Simulation summary

Within r²SCAN, one H atom captured by and sitting in an O vacancy of amorphous InGaZnO4 (site-averaged value) (remark: a learned potential made the glass; not checked against measurements; the RPA puts such levels lower in energy; leaves out sites that trap nothing, so probably too deep for the whole film; some of its traps are shallow in r2SCAN, and may ionise in a larger cell) is found to have a charge-state transition level (+/-) under the CBM of -1.00 eV and a thermodynamic transition level ε(+1/-1) measured downwards from the CBM, after any downhill hop in each charge state of -1.06 eV.